DFT results

[PBEsol on HSE06 geometries] C (space group Fd-3m), F on C's site, charge 0, spin 3/2, about C3v symmetry, nucleus: C with 4 C at 1.54 to 1.55 Å, 2.53 Å from the atom with the most spin, mean of 3 alike (remark: a state with opposed spins is lower; not HSE06's ground state): isotropic ¹³C hyperfine coupling a = 4.03 MHz, axial ¹³C hyperfine coupling b (A∥ = a + 2b) = -0.37 MHz, net spin on the atom (in its Voronoi cell) = 0.017 electrons
[rev-vdW-DF2] CuCl on Cu(111): zero-point energy change on adsorption = 0.02 eV, net Bader charge on the adsorbate = -0.26 e, work function change on adsorption (one adsorbate per 0.9 nm²) = 0.14 eV, highest harmonic wavenumber of the adsorbate = 274 cm-1
[binary-encounter-Bethe (BEB) theory on Hartree-Fock orbitals with an ωB97M-V threshold] gaseous AsH2Et, name: ethylarsine (remark: not checked against measurements): total electron-impact ionization cross section at 10 eV = 0.132 Å², total electron-impact ionization cross section at 12 eV = 0.572 Å², total electron-impact ionization cross section at 15 eV = 1.76 Å², total electron-impact ionization cross section at 20 eV = 4.19 Å², total electron-impact ionization cross section at 30 eV = 7.51 Å², total electron-impact ionization cross section at 50 eV = 9.95 Å²
[ωB97X-D3(BJ)] gaseous BiF3, name: bismuth trifluoride: Hirshfeld charge on the Bi atom = 0.86 e, Hirshfeld charge on each F atom = -0.29 e
[r²SCAN + harmonic transition-state theory] molybdenum (space group No. 229), Cl_i migration, Cl2 pressure of 1 bar, dilute limit assumed, compound phases excluded (remark: not checked against measurements): log10 of the permeability in atoms/(m s) (100 °C) = -68.5, log10 of the permeability in atoms/(m s) (400 °C) = -30.2, log10 of the permeability in atoms/(m s) (800 °C) = -12.4
[r²SCAN-D4//PBE0-D3(BJ)] gas-phase reaction SiBr3N(CH3)2 → CH3NCH2 + SiHBr3 (remark: not checked against measurements): reaction enthalpy at 298 K = 165.9 kJ/mol
[PBEsol ΔSCF on r²SCAN+rVV10 geometries] α-cristobalite SiO2(101) with 4.9 single silanols per nm², Hf atom (in C8H14HfNO; bonded to O, N and 5 C, and to O of the surface) of the adsorbed product of the step O-Hf(C5H5)(NMe2)2* + MeOH → O-Hf(C5H5)(NMe2)(OMe)* + HNMe2 (earlier: HfCp(NMe2)3 binds at O-H and loses NMe2 as HNMe2), coverage 0.61 per nm² (remark: its lab check passed, but had no case like this; its calibration, in a metal, may not carry over; the product may have lower forms; less sure for a transition metal in a compound): core-level Hf 4f7/2 binding energy (from the vacuum level of the adsorbate-free surface, calibrated to one measured line) = 21.23 eV
[RPBE ΔSCF on r²SCAN+rVV10 geometries] clean (010)-oriented NiSi surface (Pnma convention, b shorter than a and c), surface Ni atom (bonded to 5 Si, and to Si of the adsorbate; level with the adsorbate-free surface's top heavy atom) beside reacted Si2H6 (split into H4Si2 (on Ni) and 2 × H (on Si)), surface concentration Γ = 0.89 nm⁻² (remark: its lab check passed, but had no case like this; the thin slab distorts; the surface is metastable, as it has a lower form; other products may be lower): core-level Ni 2p3/2 binding-energy shift (relative to the substrate's own line) = -0.40 eV
[ωB97M-V//PBE0-D3(BJ)] the gas-phase reaction P(OtBu)3 + NH3 → P(NH2)(OtBu)2 + tBuOH (remark: not checked against measurements): reaction enthalpy at 298 K = 35.8 kJ/mol, Gibbs energy of reaction at 298 K and 1 bar = 24 kJ/mol, Gibbs energy of reaction at 500 K and 1 bar = 13 kJ/mol, Gibbs energy of reaction at 700 K and 1 bar = 2 kJ/mol
[r²SCAN ΔSCF on r²SCAN+rVV10 geometries] clean Si(100)-p(2×2) surface with asymmetric dimers, Si atom (in CH3Cl2Si; bonded to C and 2 Cl, and to Si of the surface) of reacted SiMeCl3 (split into CH3Cl2Si (on Si) and Cl (on Si)), surface concentration Γ = 0.85 nm⁻² (remark: its lab check passed, but had no case like this; other products may be lower): core-level Si 2p3/2 binding energy (from the vacuum level of the adsorbate-free surface, calibrated to one measured line) = 106.64 eV, core-level Si 2p3/2 binding-energy shift (relative to the substrate's own line) = 2.39 eV, initial-state part of the Si 2p3/2 shift (relative to the substrate's own line) = 1.40 eV, final-state (screening) part of the Si 2p3/2 shift (relative to the substrate's own line) = 0.99 eV
[r²SCAN+rVV10] hydroxylated α-Al2O3(0001) slab bearing 15.3 bridging OH per square nanometer of surface, band of the O-H stretch of weakly hydrogen-bonded OH bonded to two Al (mixed with the O-H stretch of OH bonded to two Al; one mode per cell) at the reacting site after the step O-H* + SiH2Cl2 → O-SiH2Cl* + HCl, lateral cell size 1.4 nm² (remark: such values missed their lab check in r2SCAN+rVV10; the product may have lower forms; rough for a hydrogen-bonded group): anharmonic wavenumber (Morse estimate) = 3595 cm-1
[PBEsol ΔSCF on r²SCAN+rVV10 geometries] clean Co(0001), surface Co atom (bonded to H and 9 Co; level with the adsorbate-free surface's top heavy atom; one of 2 alike) beside reacted PH3 (split into PH2 (on Co) and H (on Co)), surface concentration Γ = 1.19 nm⁻² (remark: its lab check passed, but had no case like this; its calibration, in a metal, may not carry over; other products may be lower; about the mean of a spin-split line): core-level Co 2p3/2 binding energy (from the Fermi level, calibrated to one measured line) = 778.19 eV
[r²SCAN+rVV10] perovskite SrTiO3 with 1 Al for Ti and 1 interstitial H in 8 formula units, lowest arrangement found, stress-free, space group P1, pseudocubic axes a ≤ b ≤ c (remark: not checked against measurements): lattice constant a = 3.872 Å, lattice constant b = 3.903 Å, lattice constant c = 3.903 Å, volume per formula unit = 58.99 Å³, mean bond angle at the anions that join octahedra = 172.8 degrees, largest deviation of a cell angle from 90° = 0.1 degrees
[r²SCAN-D4/SMD//B3LYP-D4] the aqueous cleavage of the Ge-H bond of GeH(SiH3)F-H (a cluster model of SiGe) by HF, 3 further explicit waters, etchant at 1 mol/L, associative path (remark: this method missed its lab check; ωB97M-V's barriers for Ge and SiGe are far above those from measured etch rates): Gibbs energy barrier at 25 °C (largest rise from the reactants or any minimum reached first) = 102.8 kJ/mol, log10 of the Eyring rate per bond in s⁻¹ (25 °C, 1 mol/L of etchant) = -5.2
[DFT-r2SCAN] IGZO (space group No. 160), interstitial Cr (Cr_i) (remark: a lower state may be missing): unpaired electrons (charge +3) = 3, local moment on the Cr atom (charge +3, in its PAW sphere) = 2.61 μB
[ωB97X-D3(BJ)] gaseous Ir(Me-amd)(CO), name: carbonyl(N,N'-dimethylacetamidinato)iridium: shortest Ir-N distance (center to ligand) = 1.970 Å, longest Ir-N distance (center to ligand) = 2.112 Å, Ir-C distance (center to ligand) = 1.827 Å, smallest C-Ir-N angle = 100 degrees, largest C-Ir-N angle = 164 degrees, N-Ir-N angle = 64 degrees
[DFT-r2SCAN] amorphous multicomponent oxide with In, Ga and Zn cations in a mole ratio of 3:1:1, O atom (bonded to 3 In and 1 Ga; to 2 In and 1 Ga without the defect; 3.95 Å from the defect) at an O vacancy holding one H (charge -1; as H on metal; the missing O was bonded to 2 In and 2 Zn; nearest metals Zn at 2.0 Å, In at 2.3 Å, In at 2.4 Å, Ga at 2.5 Å and Zn at 2.6 Å) (remark: such values missed their lab check; a learned potential made the glass; it may ionize in a larger cell; metals trap two of the electrons, and in HSE06 such forms are almost never as stable as charge +1; the sign means little, as η is near 1): quadrupole coupling C_Q of ¹⁷O = 3.53 MHz, field-gradient asymmetry η = 0.91
[PBEsol + Boltzmann transport with a constant mean free path] bismuth iridate pyrochlore, r2SCAN-optimized geometry (remark: not checked against measurements): transverse orbital magnetoresistance Δρ/ρ (averaged over three axes, with field times mean free path at 100 T nm) = 1.5 %, transverse orbital magnetoresistance Δρ/ρ (averaged over three axes, with field times mean free path at 1000 T nm) = 20 %, longitudinal orbital magnetoresistance Δρ/ρ (averaged over three axes, with field times mean free path at 100 T nm) = 0.42 %, longitudinal orbital magnetoresistance Δρ/ρ (averaged over three axes, with field times mean free path at 1000 T nm) = 9.3 %
[LAK on r²SCAN geometries] amorphous In-Ga-Zn oxide (In:Ga:Zn = 1:3:6), H atom (of a hydroxyl; nearest O at 0.979 and 1.92 Å; its O has Zn at 1.94 Å (which has 4 O), Zn at 2.07 Å (3 O), Ga at 2.34 Å (5 O)) at interstitial H (charge -1; as a hydroxyl; nearest metals Zn at 2.4 Å, Zn at 2.5 Å, Ga at 2.8 Å, Ga at 2.9 Å and Zn at 2.9 Å) (remark: such values missed their lab check, which had only other elements; a learned potential made the glass; it may ionize in a larger cell; metals trap two of the electrons, and in HSE06 such forms are almost never as stable as charge +1): quadrupole coupling C_Q of ²H = 0.253 MHz, field-gradient asymmetry η = 0.05
[DFT-HSE06] monoclinic zirconium oxide, interstitial Co (Co_i), μ_i = μ_i(pure element) for every species (remark: a lower state may be missing; a hybrid suits this metal reservoir poorly; not checked against measurements): formation energy with Fermi level at valence band top (charge -1) = 7.99 eV
[r²SCAN + transition-state theory] interstitial H in amorphous Ga-Zn oxide (Ga:Zn = 2:1), mean over samples (remark: a learned potential made the glass; the activation energy is too high, to judge by measurements): log10 of the defect's diffusivity in cm²/s (charge +1, at 100 °C) = -17.6, log10 of the defect's diffusivity in cm²/s (charge +1, at 200 °C) = -14.2, log10 of the defect's diffusivity in cm²/s (charge +1, at 300 °C) = -12.0, log10 of the defect's diffusivity in cm²/s (charge +1, at 400 °C) = -10.4
[optB88-vdW//rev-vdW-DF2] Rh2Si(012) (space group No. 62), outer planes as cut: Rh/Rh/Rh/Rh at depths of 0.0/0.1/0.7/0.8 Å, axes: 5.5 × 3.9 × 7.4 Å (remark: not checked against measurements): surface energy (at mid-range chemical potentials) = 2.5 J/m2
[rev-vdW-DF2 on r²SCAN+rVV10 geometries] single-atom Cr on a free-standing graphene monolayer with a C divacancy (remark: the same calculation in r2SCAN+rVV10 missed its lab check): binding energy (at its deepest site, against the free atom, positive if bound) = 5.07 eV, energy relative to the free atom (at the transition state for passing through) = -4.57 eV, energy relative to an adatom on the pristine sheet (at its deepest site) = -4.66 eV, energy relative to an adatom on the pristine sheet (at the transition state for passing through) = -4.17 eV
[PBEsol on rescaled r²SCAN geometries] metallic rhodium (space group No. 225), vacancy-trapped phosphorus, P coordinated by 12 Rh (remark: not checked against measurements): binding energy of interstitial P to the vacancy (positive if they attract, without zero-point energy) = 3.52 eV
[RPBE//r²SCAN+rVV10] bare (10-10) surface of wurtzite ZnO, reaction ZnCl2(NH3)* + 2 H* (on O) → Zn vacancy holding 2 H + ZnCl2(NH3)(g) at a top Zn atom (originally bonded to 3 O), lateral cell area of 1.34 nm² (remark: not checked against measurements; a state may be metastable): desorption energy of the etch product = 1.79 eV
[DFT (LDA)] 5L MoS2 (AbA BcB AbA BaB AcA), anion positions in capital letters, lowest atomic plane first (remark: not checked against measurements): spacing between the facing atomic planes of layers 1 and 2 (from the bottom) = 2.893 Å, spacing between the facing atomic planes of layers 2 and 3 (from the bottom) = 2.897 Å, spacing between the facing atomic planes of layers 3 and 4 (from the bottom) = 2.929 Å, spacing between the facing atomic planes of layers 4 and 5 (from the bottom) = 2.895 Å
[ωB97M-V//ωB97X-D3(BJ)] gaseous CH2ClCH2Cl, name: 1,2-dichloroethane: change in the cation's energy on relaxing from the neutral's geometry = -0.68 eV
[LAK on r²SCAN geometries] amorphous Ga-Zn oxide (Ga:Zn = 1:1), Zn atom (bonded to 3 O and 1 H; to 4 O without the defect; 1.75 Å from the defect) at an O vacancy holding one H (charge +1; as H on metal; the missing O was bonded to 2 Ga and 2 Zn; nearest metals Zn at 1.6 Å, Zn at 1.9 Å, Ga at 3.1 Å, Zn at 3.1 Å and Ga at 3.2 Å) (remark: such values missed their lab check; a learned potential made the glass; includes a lasting rearrangement of the glass): quadrupole coupling C_Q of ⁶⁷Zn = 8.4 MHz
[RPBE on rescaled r²SCAN geometries] Ru2Al3 (space group I4/mmm), interstitial O, most stable site, O taken from O2 gas (remark: not checked against measurements): solution energy (without zero-point energy) = -0.76 eV, solution energy (with zero-point energy from r2SCAN) = -0.72 eV
[DFT-HSE06] Y-doped polar orthorhombic ZrO2 (Pca2₁) with Y on 6.25% of cation sites, compensating vacancies on 1.56% of O sites, and the dopants filling adjacent cation planes normal to b in turn, fully relaxed Zr30Y2O63 supercell, single-domain, x_1 along the long axis and x_3 along P, with P referenced to fluorite (remark: not checked against measurements): elastic constant C44 = 83 GPa, elastic constant C55 = 69 GPa, elastic constant C66 = 107 GPa
[DFT-HSE06] a Ge dangling bond (backed by two Ge and one Si) near the interface of SiO2 on relaxed Si0.25Ge0.75(001), 0.5 Å into the Si0.25Ge0.75 from interface 2 (remark: one site in one model; one charge is only metastable; this method failed its lab check on Si and SiC): transition level above valence band of Si0.25Ge0.75 (+1/0) = -0.40 eV
[RPBE//r²SCAN+rVV10] bare Cu2O(111), reaction Cu* + Hacac(g) → Cu vacancy holding 1 H + Cu(acac)(g) at a top Cu atom (originally bonded to 1 O), 1.24 nm² cell (remark: r2SCAN+rVV10 missed its lab check on which materials etch; its electronic state is in doubt): overall reaction energy per atom removed = 1.08 eV